Within r2SCAN, MgTi2Sn (P4/mmm) is found to have an average atomic basin volume of magnesium from Bader analysis of 6.2 Å^3, an average atomic basin volume of titanium from Bader analysis of 17.8 Å^3 and an average atomic basin volume of tin from Bader analysis of 34.6 Å^3.
Within r2SCAN+rVV10, GdSb (Fm-3m) is found to have a density of states at the Fermi energy including spin-orbit interaction of 0.12 per eV per atom.
Within r2SCAN, Eu<sub>5</sub>O<sub>12</sub>Ru<sub>2</sub> (C2/m, monoclinic) is found to have a Pugh's ratio B/G of 2.39, a longitudinal wave velocity of 5.57 km/s, a transverse sound velocity of 2.89 km/s, an average elastic wave velocity v<sub>m</sub> of 3.23 km/s, a T<sub>D</sub> of 401 K and a glass limit of κ<sub>lat</sub> of 1.1 W/mK.
Within r2SCAN, La<sub>2</sub>N<sub>2</sub>Se (C2/c, monoclinic) is found to have a conduction-band effective mass along c of 0.39 m₀, an electron effective mass along b of 0.61 m₀ and an effective mass of electrons normal to the (100) plane of 0.71 m₀.
Within r2SCAN+rVV10, C<sub>8</sub>H<sub>10</sub>Li<sub>4</sub>O<sub>13</sub> (C222<sub>1</sub>, orthorhombic) is found to have a G-modulus of 15.2 GPa, a modulus of elasticity of 39.8 GPa, a Poisson ratio of 0.31, a ρ of 1.81 g cm⁻³, an incompressibility K of 30.2 GPa and a universal anisotropy of 0.96.
AgO<sub>3</sub>Te (P2<sub>1</sub>/m, monoclinic) was studied in GW (G₀W₀@r2SCAN), where its theoretical minimum direct energy gap equals 3.04 eV, its Z<sub>VBM</sub> equals 0.75, its renormalisation factor Z at the conduction-band minimum equals 0.79, its theoretical band-gap energy (incl. SOC) equals 2.84 eV and its theoretical minimum vertical band gap in the presence of SOC equals 3.01 eV.
Within r2SCAN, AuBaPtSr (P3m1, trigonal) is found to have a number of 5p electrons per barium atom in filled states of 6.0, a barium 5p band centre (filled states only, Fermi level at zero) of -13.93 eV, a number of 5d electrons per platinum atom in filled states of 9.4, a platinum 5d band centre (filled states only, Fermi level at zero) of -2.78 eV, a number of 5d electrons per gold atom in filled states of 9.8 and a gold 5d band centre (filled states only, Fermi level at zero) of -4.76 eV.
HfMg<sub>2</sub>Pt<sub>3</sub> (P-3m1, trigonal) was studied in r2SCAN, where its average Mg Bader charge equals 1.63 e, its average Hf Bader charge equals 1.91 e and its average Pt Bader charge equals -1.72 e.
Within r2SCAN+U, As<sub>2</sub>CuO<sub>7</sub>Zn (P2<sub>1</sub>/c, monoclinic) is found to have a net magnetization of 0.0 μB/atom.
Within r2SCAN, CrH<sub>2</sub>Li<sub>3</sub>O<sub>2</sub> (Cmmm, orthorhombic) is found to have an electron density-of-states effective mass of 2.1 m₀, an effective density of states in the conduction band at room temperature of 7.8e+19 cm⁻³, a CB1–CB2 separation within the CBM spin channel of 0.74 eV, a m<sub>h</sub>* of 3.9 m₀, a density of states effective mass of holes of 9.4 m₀ and a valence-band effective DOS at room temperature of 7.2e+20 cm⁻³.
Within r2SCAN, AlC<sub>2</sub>SZr<sub>4</sub> (P-6m2, hexagonal) is found to have a Re ε<sub>r</sub> at 633 nm wavelength of 2.6 and an ε″(633 nm) of 14.
RbLaHgSe3 (Cmcm) was studied in r2SCAN+rVV10 shifted to the HSE06 gap, where its n<sub>∞</sub> equals 2.42, its high-frequency dielectric constant equals 5.87, its index of refraction n for 589 nm light equals 2.66, its Δn(λ → ∞) equals 0.148, its birefringence Δn at 589 nm equals 0.166 and its direct absorption onset at α = 1 μm⁻¹ equals 2.29 eV.